DFT results

r²SCAN on HSE06 geometries run on wurtzite GaN (P63mc), Mn on Ga's site next to a vacancy of Ga, charge +1, spin 2, about C1 symmetry, nucleus: Ga with 4 N at 1.93 to 1.96 Å, 6.11 Å from the atom with the most spin (remark: a state with opposed spins is lower; the ground state is unsure) finished: ⁶⁹Ga quadrupolar coupling constant C_Q = 10.5 MHz, Voronoi spin population of the atom = -0.006 electrons